Relaxed structures from a DFT study of the gas-phase protolysis MoBr4 + HN(CH3)2 → Mo(N(CH3)2)Br3 + HBr

They can include metastable forms and fragments. Learned potentials proposed many of the starting structures.

A free molecule (3 Br, 2 C, 6 H, 1 Mo and 1 N atoms, triplet), relaxed in ωB97X-D3(BJ):
13
pbc="F F F"
Mo 1.255 -0.679 0.842
Br 2.148 1.036 2.263
Br 3.095 -1.138 -0.641
Br 0.423 -2.289 2.428
C -0.785 -0.805 -0.991
H -0.699 -0.455 -2.033
H -0.294 -1.796 -0.93
H -1.847 -0.945 -0.727
N -0.141 0.128 -0.074
C -0.682 1.476 -0.039
H -1.745 1.448 0.258
H -0.607 1.939 -1.038
H -0.122 2.082 0.682

A free molecule (3 Br, 2 C, 6 H, 1 Mo and 1 N atoms, singlet), relaxed in ωB97X-D3(BJ):
13
pbc="F F F"
Mo -1.364 0.373 -0.898
Br -2.944 -1.418 -0.631
Br -0.635 1.181 -3.04
Br -2.441 2.255 0.116
C 0.663 0.654 1.31
H 0.018 1.495 1.59
H 1.681 1.029 1.11
H 0.71 -0.061 2.15
N 0.133 -0.003 0.126
C 0.899 -1.148 -0.356
H 0.419 -1.573 -1.256
H 1.922 -0.844 -0.631
H 0.938 -1.94 0.41

The reactants' complex (4 Br, 2 C, 7 H, 1 Mo and 1 N atoms, triplet), relaxed in ωB97X-D3(BJ):
15
pbc="F F F"
Mo 0.104 -1.087 -1.494
Br -1.059 -2.422 0.122
Br -0.981 0.597 -2.801
Br 2.486 -0.872 -1.493
Br 0.038 -2.77 -3.233
C 0.931 0.145 1.374
H 0.43 -0.69 1.879
H 1.942 -0.165 1.086
H 0.993 1.001 2.067
N 0.152 0.508 0.171
H 0.648 1.259 -0.305
C -1.171 1.031 0.578
H -1.054 1.865 1.29
H -1.735 0.223 1.061
H -1.724 1.377 -0.302
